First-principles data

Q: What does GGA-PBEsol give for Cs1 I3 Ti1 in P63/mmc?
A: The magnetic moment is 0.28 μB/atom.

Q: What does r²SCAN give for Hg4 S3 Te3 Zn2 in P3m1 (P = 6 GPa)?
A: The lattice constant a is 4.173 Å, the lattice constant c is 20.53 Å, the density is 7.571 g/cm³, the mean distance to the nearest neighbour is 2.450 Å, the shortest distance from S to its first shell of neighbours is 2.261 Å and the longest distance from S to its first shell of neighbours is 2.541 Å.

Task: estimate the PET-OMat-S (machine-learned potential) result for Ge2 La1 Pt1 Si1 in I4mm.
Answer: lowest optical phonon at the zone centre (negative if imaginary) 86.50 cm⁻¹

Q: What does PET-OMat-S (machine-learned potential) give for C2 Pt1 Tb1 in Amm2 (-2% [100] uniaxial strain)?
A: The energy relative to the unstrained cell is 2.685 meV/atom and the uniaxial stress, positive in tension is -2.787 GPa.

Task: estimate the GGA-PBEsol result for Bi2 Ca1 O4 in Fd-3m.
Answer: shear modulus (Hill average) 31.35 GPa, Young's modulus (Hill average) 85.53 GPa, elastic constant C11 137.8 GPa, elastic constant C12 88.43 GPa and elastic constant C44 36.77 GPa

Task: estimate the GGA-PBEsol result for O4 Se1 Te1 in Ima2 (biaxially strained by -4.5% in the (100) plane, cell otherwise fixed).
Answer: hole mass (harmonic mean over directions) 1.137 m_e, energy relative to the unstrained cell 16.05 meV/atom and mean in-plane stress, positive in tension -3.917 GPa

Task: estimate the HSE result for Nb2NiBi in P21/m (+0.5% biaxial strain in the (010) plane).
Answer: calculated band gap 0.00 eV

Q: What does r²SCAN give for Cd2MgSe2Te in P3m1?
A: The volume is 30.3 Å³/atom.